Calculated properties

At the r²SCAN, for one domain at 0 K level, KNbWO6 (P3) shows an unsigned longitudinal piezoelectric modulus d in the c direction of 0.3 pC/N.

According to r²SCAN, for one domain at 0 K, strontium hexafluorosilicate (Cmc2_1) has an unsigned longitudinal piezoelectric modulus d in the c direction of 8.6 pC/N.